{"formula": "a free-standing (001) film of 6 cation layers cut from α-PbO2-type (Pbcn) TiO2", "case": "indexed on a 4.5 × 5.5 × 4.9 Å cell, 2×1 cell, with 5 H2O taken up on each face per 50 Å² cell", "xc": "r²SCAN on r²SCAN+rVV10 geometries", "remark": "not checked against measurements; these methods wrongly put other TiO2 phases below rutile", "energy relative to bulk rutile (P42/mnm) and isolated H2O at 0 K [meV per cation]": -143.2, "relative energy of the corresponding bulk phase (bulk rutile, P42/mnm, taken as zero) [meV per cation]": -19.5}